Calculated properties

Crystal	System	Theory	Remark	Result
aqueous-phase hydrolysis of the Ti-O linkage by water in the Ti(OH)3-OTi(OH)3 cluster representing TiO2	neat H₂O, hydrolytic route, 6 added explicit H₂O	r²SCAN-D4/SMD//B3LYP-D4	this method missed its lab check; includes the metal's uptake of water; the metal may hold too few waters; forms with a further bridge, which can be much lower, were left out	ΔGRC relative to isolated reactants (T = 25 °C) -8.6 kJ/mol; ΔG(separated reactants → TS) at 25 °C for Ti–O rupture 24.9 kJ/mol; Gibbs free energy change from the separated reactants to the product complex at 25 °C 23.4 kJ/mol
the aqueous cleavage of the B-O bond of B(OH)F-OSi(OH)3 (a cluster model of borosilicate glass) by OH⁻ with N(CH3)4⁺	3 further explicit waters, etchant at 1 mol/L, its parts already together, associative path	r²SCAN-D4/SMD//B3LYP-D4	this method missed its lab check	ΔGRC relative to isolated reactants (T = 25 °C) -36.5 kJ/mol; relative Gibbs energy of TS1 (B-O bond forming and H transfer, 25 °C, separated reactants taken as zero) -13.9 kJ/mol; G_rel of the intermediate (adduct, 25 °C, separated reactants as reference) -70.9 kJ/mol; relative free energy of TS2 at 25 °C (B-O cleavage, separated reactants taken as zero) -18.2 kJ/mol; Gibbs free energy change from the separated reactants to the product complex at 25 °C -45.1 kJ/mol
HF attack on a Ti(OH)3-OTi(OH)3 cluster representing TiO2 with Ti–O bond rupture in aqueous medium	plus 2 explicit H2O, etchant conc. 1 M, route beginning with attachment of the incoming group to the metal	LC-ωPBE-D3(BJ)/SMD//B3LYP-D4	this method missed its lab check; includes the metal's uptake of water; the metal may hold too few waters; forms with a further bridge, which can be much lower, were left out	ΔGRC relative to isolated reactants (T = 25 °C) 5.8 kJ/mol; Gibbs energy of activation Δ‡G for TS1 measured from the isolated reactants (formation of the Ti-F bond, 25 °C) 24.4 kJ/mol; relative Gibbs energy ΔG of the intermediate (bond uncleaved, incoming non-water group bound to the metal, 25 °C, separated reactants as zero) -28.6 kJ/mol; relative free energy of TS2 at 25 °C (Ti-O cleavage, separated reactants taken as zero) 17.5 kJ/mol; Gibbs free energy change from the separated reactants to the product complex at 25 °C 0.5 kJ/mol
Si-O bond scission in Si(OSiH3)(CH3)2-OSiH3 (low-k OSG cluster model) by aqueous HF in the presence of H3PO4	with 3 extra water molecules treated explicitly, 1 mol L⁻¹ preassembled etchant, via an associative pathway	LC-ωPBE-D3(BJ)/SMD//B3LYP-D4	this method missed its lab check	ΔGRC relative to isolated reactants (T = 25 °C) 29.0 kJ/mol; relative Gibbs energy of TS1 (Si-F bond forming and H transfer, 25 °C, separated reactants taken as zero) 83.6 kJ/mol; G_rel of the intermediate (adduct, 25 °C, separated reactants as reference) 81.8 kJ/mol; Gibbs free energy change from the separated reactants to the product complex at 25 °C 14.3 kJ/mol
B-O bond-breaking reaction in wet etching of borosilicate glass (modeled as a B(OH)2-OSi(OH)3 cluster) by aqueous H3PO4	without additional explicit water molecules, etchant 1 mol L⁻¹, associative route	LC-ωPBE-D3(BJ)/SMD//B3LYP-D4	this method missed its lab check	ΔGRC relative to isolated reactants (T = 25 °C) 5.4 kJ/mol; relative Gibbs energy of TS1 (B-O bond forming and H transfer, 25 °C, separated reactants taken as zero) 46.6 kJ/mol; G_rel of the intermediate (adduct, 25 °C, separated reactants as reference) 45.0 kJ/mol; relative free energy of TS2 at 25 °C (B-O cleavage, separated reactants taken as zero) 50.0 kJ/mol; Gibbs free energy change from the separated reactants to the product complex at 25 °C 19.9 kJ/mol
Al(OH)2(H2O)-NHAl(OH)2(H2O) + H2C2O4 Al-N bond-cleavage step in water, on a cluster model of AlN	plus 3 explicit H2O, etchant conc. 1 M, route beginning with attachment of the incoming group to the metal	r²SCAN-D4/SMD//B3LYP-D4	this method missed its lab check; includes the metal's uptake of water; the metal may hold too few waters; forms with a further bridge, which can be much lower, were left out	ΔGRC relative to isolated reactants (T = 25 °C) -50.6 kJ/mol; Gibbs energy of activation Δ‡G for TS1 measured from the isolated reactants (formation of the Al-O bond, 25 °C) -17.3 kJ/mol; ΔG of the first intermediate (bond unbroken, new non-aqua ligand on the metal) vs. separated reactants at 25 °C -63.9 kJ/mol; Gibbs free energy change at 25 °C from the separated reactants to the second intermediate, with the bond intact and a new non-water ligand on the metal center -104.1 kJ/mol; ΔG‡ for Al-N bond cleavage via TS3 measured from the separated reactants at 25 °C -35.6 kJ/mol; Gibbs free energy change from the separated reactants to the product complex at 25 °C -146.6 kJ/mol
wet-chemical oxidation of the Si-H bond of edge SiH-H on an H-capped Si₁₀ cluster approximating a Si(100) surface, by H2O2 with added HCl, in water	3 additional explicit water molecules, 1 M preassociated etchant, single-step oxidation	ωB97M-V/SMD//B3LYP-D4	this method missed its lab check	ΔGRC relative to isolated reactants (T = 25 °C) 27.4 kJ/mol; Gibbs free energy change from the separated reactants to the product complex at 25 °C -397.2 kJ/mol
the aqueous cleavage of the Si-N bond of SiF3-NHBH2 (a cluster model of SiBN) by water (helped by H3PO4)	3 further explicit waters, etchant at 1 mol/L, associative path	ωB97M-V/SMD//B3LYP-D4	this method missed its lab check	ΔGRC relative to isolated reactants (T = 25 °C) 24.4 kJ/mol; G_rel of the 1st intermediate (adduct, T = 25 °C, referenced to separated reactants) 19.2 kJ/mol; G_rel of the 2nd TS (H transfer, 25 °C, reference: reactants at infinite separation) 22.2 kJ/mol; G_rel of intermediate 2 (adduct, 25 °C, reference: reactants at infinite separation) 14.5 kJ/mol; Gibbs free energy change at 25 °C from the isolated reactants to the third transition state (transfer of hydrogen) 68.4 kJ/mol; Gibbs free energy of the third intermediate (adduct) relative to the separated reactants at 25 °C 26.4 kJ/mol
the aqueous cleavage of the Si-O bond of Si(OSi(OH)3)2(OH)-OSi(OH)3 (a cluster model of SiO2) by water (helped by H3PO4)	3 further explicit waters, etchant at 1 mol/L, associative path	LC-ωPBE-D3(BJ)/SMD//B3LYP-D4	this method missed its lab check	ΔGRC relative to isolated reactants (T = 25 °C) 5.1 kJ/mol; Gibbs energy of activation Δ‡G for TS1 measured from the isolated reactants (formation of the Si-O bond, 25 °C) 62.9 kJ/mol; G_rel of the 1st intermediate (adduct, T = 25 °C, referenced to separated reactants) 59.6 kJ/mol; G_rel of intermediate 2 (adduct, 25 °C, reference: reactants at infinite separation) 64.0 kJ/mol; ΔG‡ for Si-O bond cleavage via TS3 measured from the separated reactants at 25 °C 78.4 kJ/mol; Gibbs free energy change from the separated reactants to the product complex at 25 °C 27.1 kJ/mol
splitting of Ge(OH)3-OSiH3 (model cluster for the oxide of SiGe) at its Ge–O bond with OH⁻ as the etchant in aqueous medium	with 4 extra explicit water molecules and 1 M etchant, via an associative route	LC-ωPBE-D3(BJ)/SMD//B3LYP-D4	this method missed its lab check	ΔGRC relative to isolated reactants (T = 25 °C) -3.4 kJ/mol; Gibbs energy of activation Δ‡G for TS1 measured from the isolated reactants (formation of the Ge-O bond, 25 °C) 22.4 kJ/mol; G_rel of the 1st intermediate (adduct, T = 25 °C, referenced to separated reactants) 16.8 kJ/mol; G_rel of intermediate 2 (adduct, 25 °C, reference: reactants at infinite separation) -18.8 kJ/mol; ΔG‡ for Ge-O bond cleavage via TS3 measured from the separated reactants at 25 °C 8.3 kJ/mol; Gibbs free energy change from the separated reactants to the product complex at 25 °C -16.9 kJ/mol
the aqueous cleavage of the Ga-O bond of GaF2(H2O)-OGa(OH)2(H2O) (a cluster model of Ga2O3) by acid hydrolysis with H3O⁺	3 further explicit waters, etchant at 1 mol/L, hydrolysis	PBE0-D3(BJ)/SMD//B3LYP-D4	this method missed its lab check; includes the metal's uptake of water; the metal may hold too few waters; forms with a further bridge, which can be much lower, were left out	ΔGRC relative to isolated reactants (T = 25 °C) -25.2 kJ/mol; Gibbs free energy change from the separated reactants to the product complex at 25 °C -13.3 kJ/mol
wet acid-etch step in which aqueous H3O⁺ hydrolyses the Si-O bond of SiH(CH3)2-OSiH3 (silylated oxide or low-k film cluster model)	with 3 extra explicit water molecules and 1 M etchant, via an associative route	PBE0-D3(BJ)/SMD//B3LYP-D4	this method missed its lab check; probably too high, as the hydronium must stay beside the bond	ΔGRC relative to isolated reactants (T = 25 °C) 36.6 kJ/mol; G_rel of the intermediate (adduct, 25 °C, separated reactants as reference) 87.1 kJ/mol; Gibbs free energy change from the separated reactants to the product complex at 25 °C 45.9 kJ/mol
OH⁻-mediated Si–O bond scission in aqueous Si(OH)3-OSn(OH)3 (a molecular model of tin silicate)	with 3 extra explicit water molecules and 1 M etchant, via an associative route	ωB97M-V/C-PCM//B3LYP-D4	this method missed its lab check; includes the metal's uptake of water; the metal may hold too few waters; forms with a further bridge, which can be much lower, were left out	ΔGRC relative to isolated reactants (T = 25 °C) -115.3 kJ/mol; relative Gibbs energy of TS1 (Si-O bond forming and H transfer, 25 °C, separated reactants taken as zero) -42.9 kJ/mol; G_rel of the intermediate (adduct, 25 °C, separated reactants as reference) -67.7 kJ/mol; relative free energy of TS2 at 25 °C (Si-O cleavage, separated reactants taken as zero) -57.2 kJ/mol; Gibbs free energy change from the separated reactants to the product complex at 25 °C -105.1 kJ/mol
Si–O bond cleavage in Si(OSiH3)(OH)2-OSiH3 (a cluster model of SiO2) by HF2⁻ in aqueous solution	1 extra explicit H2O, etchant concentration 1 mol/L, stepwise via adduct	LC-ωPBE-D3(BJ)/SMD//B3LYP-D4	this method missed its lab check; with so few waters the separated reactants lie too high, so the etchant seems too reactive	ΔGRC relative to isolated reactants (T = 25 °C) 11.9 kJ/mol; Gibbs energy of activation Δ‡G for TS1 measured from the isolated reactants (formation of the Si-F bond, 25 °C) 48.3 kJ/mol; G_rel of the intermediate (adduct, 25 °C, separated reactants as reference) 35.7 kJ/mol; ΔG(TS2, Si–O cleavage + H transfer) vs. separated reactants at 25 °C 43.5 kJ/mol; Gibbs free energy change from the separated reactants to the product complex at 25 °C 19.6 kJ/mol
the aqueous cleavage of the Zr-O bond of Zr(OH)3-OZr(OH)3 (a cluster model of ZrO2) by HF	no further explicit waters, etchant at 1 mol/L, a path on which the metal first binds the new group	LC-ωPBE-D3(BJ)/SMD//B3LYP-D4	this method missed its lab check; includes the metal's uptake of water; the metal may hold too few waters; forms with a further bridge, which can be much lower, were left out	ΔGRC relative to isolated reactants (T = 25 °C) -17.2 kJ/mol; relative Gibbs energy of TS1 (Zr-F bond forming and H transfer, 25 °C, separated reactants taken as zero) -12.4 kJ/mol; ΔG of the first intermediate (bond unbroken, new non-aqua ligand on the metal) vs. separated reactants at 25 °C -76.3 kJ/mol; G_rel of the 2nd TS (H transfer, 25 °C, reference: reactants at infinite separation) -15.8 kJ/mol; Gibbs free energy change at 25 °C from the separated reactants to the second intermediate, with the bond intact and a new non-water ligand on the metal center -59.3 kJ/mol; ΔG‡ for Zr-O bond cleavage via TS3 measured from the separated reactants at 25 °C -23.1 kJ/mol
the aqueous oxidation of the Si-Si bond of SiF3-SiH3 (a cluster model of silicon) by H2SO5	3 further explicit waters, etchant at 1 mol/L, its parts already together, multistep oxidation	PBE0-D3(BJ)/SMD//B3LYP-D4	this method missed its lab check	ΔGRC relative to isolated reactants (T = 25 °C) 28.6 kJ/mol; G_rel of the intermediate (adduct, 25 °C, separated reactants as reference) 59.4 kJ/mol; Gibbs free energy of TS2 (Si–O formation, Si–Si and O–O cleavage, H transfer) relative to the separated reactants at 25 °C 62.5 kJ/mol; Gibbs free energy change from the separated reactants to the product complex at 25 °C -488.9 kJ/mol
H3PO4 attack on a Ga(OH)2(H2O)-OGa(OH)2(H2O) cluster representing Ga2O3 with Ga–O bond rupture in aqueous medium	plus 3 explicit H2O, etchant conc. 1 M, route beginning with attachment of the incoming group to the metal	LC-ωPBE-D3(BJ)/SMD//B3LYP-D4	this method missed its lab check; includes the metal's uptake of water; the metal may hold too few waters; forms with a further bridge, which can be much lower, were left out	ΔGRC relative to isolated reactants (T = 25 °C) -26.6 kJ/mol; Gibbs energy of activation Δ‡G for TS1 measured from the isolated reactants (formation of the Ga-O bond, 25 °C) -4.9 kJ/mol; relative free energy of TS2 at 25 °C (Ga-O cleavage, separated reactants taken as zero) -17.7 kJ/mol; Gibbs free energy change from the separated reactants to the product complex at 25 °C -35.0 kJ/mol
aqueous-phase hydrolysis of the Al-N linkage by water in the AlCl2(H2O)-NHAl(OH)2(H2O) cluster representing AlN	neat H₂O, hydrolytic route, 3 added explicit H₂O	r²SCAN-D4/SMD//B3LYP-D4	this method missed its lab check; includes the metal's uptake of water; the metal may hold too few waters; forms with a further bridge, which can be much lower, were left out	ΔGRC relative to isolated reactants (T = 25 °C) -25.5 kJ/mol; transition-state Gibbs energy measured from the separated reactants, for breaking of the Al-N bond and transfer of H, 25 °C 32.1 kJ/mol; Gibbs free energy change from the separated reactants to the product complex at 25 °C -77.6 kJ/mol
Si–C bond breaking by HF molecules in aqueous solution for SiF3–CH2OH, a cluster model of an unexposed or plasma-treated low-k dielectric film	with 3 extra explicit water molecules and 1 M etchant, via an associative route	ωB97M-V/C-PCM//B3LYP-D4	this method missed its lab check	ΔGRC relative to isolated reactants (T = 25 °C) 27.5 kJ/mol; ΔG_TS1 vs. isolated reactants (Si–F bond making plus 2 H transfers, T = 25 °C) 35.5 kJ/mol; G_rel of the intermediate (adduct, 25 °C, separated reactants as reference) 7.6 kJ/mol; Gibbs energy of the second transition state relative to the separated reactants (Si-O forms, Si-C breaks and 3 H transfers, 25 °C) 126.8 kJ/mol; Gibbs free energy change from the separated reactants to the product complex at 25 °C -106.4 kJ/mol
aqueous scission of the Si-Si bond in SiHF-Si by water, assisted by H3PO4, on the edge of a 10-atom silicon cage terminated with H, a cluster model of Si (100)	with 3 extra explicit water molecules and 1 M etchant, via an associative route	ωB97M-V/SMD//B3LYP-D4	this method missed its lab check	ΔGRC relative to isolated reactants (T = 25 °C) 21.9 kJ/mol; relative Gibbs energy of TS1 (Si-O bond forming and H transfer, 25 °C, separated reactants taken as zero) 78.3 kJ/mol; G_rel of the 1st intermediate (adduct, T = 25 °C, referenced to separated reactants) 63.1 kJ/mol; ΔG_TS2 (Si-Si breaking, T = 25 °C, relative to the free reactants) 81.5 kJ/mol; ΔG(IM2) relative to isolated reactants (bond cleaved, new group on central atom, T = 25 °C) 76.7 kJ/mol; ΔG‡ of TS3 (step with 3 H transfers) with respect to the separated reactants at 25 °C 90.7 kJ/mol
the aqueous cleavage of the Cd-Se bond of Cd(OH)(H2O)2-SeH (a cluster model of CdSe) by HBr	3 further explicit waters, etchant at 1 mol/L, its parts already together, a path on which the metal first binds the new group	PBE0-D3(BJ)/SMD//B3LYP-D4	this method missed its lab check; includes the metal's uptake of water; the metal may hold too few waters	ΔGRC relative to isolated reactants (T = 25 °C) -69.7 kJ/mol; Gibbs energy of activation Δ‡G for TS1 measured from the isolated reactants (formation of the Cd-Br bond, 25 °C) -60.3 kJ/mol; relative Gibbs energy ΔG of the intermediate (bond uncleaved, incoming non-water group bound to the metal, 25 °C, separated reactants as zero) -95.2 kJ/mol; relative free energy of TS2 at 25 °C (Cd-Se cleavage, separated reactants taken as zero) -35.4 kJ/mol; Gibbs free energy change from the separated reactants to the product complex at 25 °C -38.2 kJ/mol
HCl attack on a SnF3-OSn(OH)3 cluster representing SnO2 with Sn–O bond rupture in aqueous medium	route starting with metal binding of the new group, in 1 M pre-associated etchant with 3 extra explicit solvent waters	PBE0-D3(BJ)/SMD//B3LYP-D4	this method missed its lab check; includes the metal's uptake of water; the metal may hold too few waters; forms with a further bridge, which can be much lower, were left out	ΔGRC relative to isolated reactants (T = 25 °C) -127.4 kJ/mol; Gibbs energy of activation Δ‡G for TS1 measured from the isolated reactants (formation of the Sn-Cl bond, 25 °C) -89.2 kJ/mol; relative Gibbs energy ΔG of the intermediate (bond uncleaved, incoming non-water group bound to the metal, 25 °C, separated reactants as zero) -179.8 kJ/mol; relative free energy of TS2 at 25 °C (Sn-O cleavage, separated reactants taken as zero) -116.2 kJ/mol; Gibbs free energy change from the separated reactants to the product complex at 25 °C -149.5 kJ/mol
aqueous-phase scission of the Si–Si bond in Si(OH)3-Si(OH)3 (a molecular model of silicon) by HF	with 3 extra explicit water molecules and 1 M etchant, via an associative route	LC-ωPBE-D3(BJ)/SMD//B3LYP-D4	this method missed its lab check	ΔGRC relative to isolated reactants (T = 25 °C) 21.7 kJ/mol; Gibbs energy of activation Δ‡G for TS1 measured from the isolated reactants (formation of the Si-F bond, 25 °C) 54.8 kJ/mol; G_rel of the 1st intermediate (adduct, T = 25 °C, referenced to separated reactants) 41.8 kJ/mol; ΔG_TS2 (Si-Si breaking, T = 25 °C, relative to the free reactants) 101.2 kJ/mol; ΔG(IM2) relative to isolated reactants (bond cleaved, new group on central atom, T = 25 °C) 75.2 kJ/mol; ΔG‡ of TS3 (step with 2 H transfers) with respect to the separated reactants at 25 °C 77.2 kJ/mol
aqueous wet-etch step in which water breaks the Si-F bond of the post-halogen-etch silicon model cluster Si(SiH3)3-F	cluster-continuum, 1 added explicit waters, pure H2O, direct pathway without adduct intermediate	LC-ωPBE-D3(BJ)/SMD//B3LYP-D4	this method missed its lab check	ΔGRC relative to isolated reactants (T = 25 °C) 18.0 kJ/mol; free-energy barrier from the separated reactants at 25 °C for forming Si–O and breaking Si–F with 2 H transfers 101.9 kJ/mol; Gibbs free energy change from the separated reactants to the product complex at 25 °C 28.4 kJ/mol
hydrolysis of the Si–Si bond in the SiGe cluster model Si(OH)3-Si(SiH3)(GeH3)2 in aqueous solution	neat H₂O, associative path, 3 added explicit H₂O	r²SCAN-D4/SMD//B3LYP-D4	this method missed its lab check	ΔGRC relative to isolated reactants (T = 25 °C) -0.1 kJ/mol; Gibbs energy of activation Δ‡G for TS1 measured from the isolated reactants (formation of the Si-O bond, 25 °C) 55.7 kJ/mol; G_rel of the 1st intermediate (adduct, T = 25 °C, referenced to separated reactants) 46.4 kJ/mol; G_TS2 − ΣG(isolated reactants) at 25 °C (cleavage of the Si–Si bond and transfer of H) 71.0 kJ/mol; ΔG(IM2) relative to isolated reactants (bond cleaved, new group on central atom, T = 25 °C) 34.8 kJ/mol; Gibbs free energy change from the separated reactants to the product complex at 25 °C -82.7 kJ/mol
the aqueous oxidation of the Si-Si bond of SiH(OH)-SiH2 in the ring SiH(OH)(SiH2)3 (a cluster model of amorphous silicon) by H2O2	3 further explicit waters, etchant at 1 mol/L, multistep oxidation	LC-ωPBE-D3(BJ)/SMD//B3LYP-D4	this method missed its lab check	ΔGRC relative to isolated reactants (T = 25 °C) 27.3 kJ/mol; G_rel of the intermediate (adduct, 25 °C, separated reactants as reference) 69.6 kJ/mol; ΔG‡ of TS2 measured from the separated reactants at 25 °C (Si–O formation with Si–Si and O–O scission and 4 H transfers) 94.4 kJ/mol; Gibbs free energy change from the separated reactants to the product complex at 25 °C -531.1 kJ/mol
the aqueous cleavage of the Si-N bond of SiF3-NHSiH3 (a cluster model of silicon nitride) by OH⁻	4 further explicit waters, etchant at 1 mol/L, associative path	ωB97M-V/SMD//B3LYP-D4	this method missed its lab check	ΔGRC relative to isolated reactants (T = 25 °C) 6.3 kJ/mol; G_rel of the 1st intermediate (adduct, T = 25 °C, referenced to separated reactants) -75.0 kJ/mol; G_rel of the 2nd TS (H transfer, 25 °C, reference: reactants at infinite separation) -15.2 kJ/mol; G_rel of intermediate 2 (adduct, 25 °C, reference: reactants at infinite separation) -22.2 kJ/mol; Gibbs free energy of the third intermediate (adduct) relative to the separated reactants at 25 °C -39.7 kJ/mol; Gibbs free energy change from the separated reactants to the product complex at 25 °C -97.8 kJ/mol
H3PO4 attack on a Ga(OH)2(H2O)-PH2 cluster representing GaP with Ga–P bond rupture in aqueous medium	no added explicit waters, c(etchant) = 1 mol dm⁻³, path starting with coordination of the new group to the metal	ωB97M-V/C-PCM//B3LYP-D4	this method missed its lab check; includes the metal's uptake of water; the metal may hold too few waters	ΔGRC relative to isolated reactants (T = 25 °C) -29.4 kJ/mol; relative Gibbs energy of TS1 (Ga-O bond forming and H transfer, 25 °C, separated reactants taken as zero) -30.6 kJ/mol; ΔG of the first intermediate (bond unbroken, new non-aqua ligand on the metal) vs. separated reactants at 25 °C -44.1 kJ/mol; free energy at 25 °C of the second activated complex (3 hydrogen transfers) relative to the sum of the individual reactant free energies 11.9 kJ/mol; Gibbs free energy change at 25 °C from the separated reactants to the second intermediate, with the bond intact and a new non-water ligand on the metal center -29.0 kJ/mol; Gibbs free energy change from the separated reactants to the product complex at 25 °C -28.0 kJ/mol
the aqueous cleavage of the Si-H bond of Si(OH)-H on an edge of a ten-atom cage cut from silicon and capped with H, as on a (100) face (a cluster model of silicon) by HF2⁻ with NH4⁺	3 further explicit waters, etchant at 1 mol/L, its parts already together, direct path with no adduct	PBE0-D3(BJ)/SMD//B3LYP-D4	this method missed its lab check	ΔGRC relative to isolated reactants (T = 25 °C) 17.4 kJ/mol; transition-state Gibbs energy with respect to the separated reactants at 25 °C (Si-F bond forming, Si-H bond breaking, 2 hydrogen transfers) 88.9 kJ/mol; Gibbs free energy change from the separated reactants to the product complex at 25 °C -57.3 kJ/mol
W–N bond cleavage in WO2(OH)-NHWO2OH (a cluster model of an oxidized tungsten nitride surface) by HCl in aqueous solution	route starting with metal binding of the new group, in 1 M pre-associated etchant with 3 extra explicit solvent waters	ωB97M-V/C-PCM//B3LYP-D4	this method missed its lab check; includes the metal's uptake of water; the metal may hold too few waters; forms with a further bridge, which can be much lower, were left out	ΔGRC relative to isolated reactants (T = 25 °C) -69.3 kJ/mol; Gibbs energy of activation Δ‡G for TS1 measured from the isolated reactants (formation of the W-Cl bond, 25 °C) -54.8 kJ/mol; relative Gibbs energy ΔG of the intermediate (bond uncleaved, incoming non-water group bound to the metal, 25 °C, separated reactants as zero) -99.7 kJ/mol; relative free energy of TS2 at 25 °C (W-N cleavage, separated reactants taken as zero) -58.9 kJ/mol; Gibbs free energy change from the separated reactants to the product complex at 25 °C -135.3 kJ/mol
the aqueous cleavage of the V-O bond of VO(OH)2-OVO(OH)2 (a cluster model of V2O5) by water	3 further explicit waters, in pure water, hydrolysis	PBE0-D3(BJ)/SMD//B3LYP-D4	this method missed its lab check; includes the metal's uptake of water; the metal may hold too few waters; forms with a further bridge, which can be much lower, were left out	ΔGRC relative to isolated reactants (T = 25 °C) 20.8 kJ/mol; ΔG(separated reactants → TS) at 25 °C for V–O rupture 56.1 kJ/mol
Si–C bond cleavage in the low-k organosilicate cluster model Si(OSiH3)(OH)2–CH3 by two HF molecules in aqueous solution	with 3 extra water molecules treated explicitly, 1 mol L⁻¹ preassembled etchant, via an associative pathway	ωB97M-V/C-PCM//B3LYP-D4	this method missed its lab check	ΔGRC relative to isolated reactants (T = 25 °C) 23.0 kJ/mol; ΔG_TS1 vs. isolated reactants (Si–F bond making plus 2 H transfers, T = 25 °C) 83.7 kJ/mol; G_rel of the intermediate (adduct, 25 °C, separated reactants as reference) 60.4 kJ/mol; Gibbs free energy of TS2 (Si–C bond cleavage with 2 H transfers) relative to the separated reactants at 25 °C 180.1 kJ/mol; Gibbs free energy change from the separated reactants to the product complex at 25 °C -85.5 kJ/mol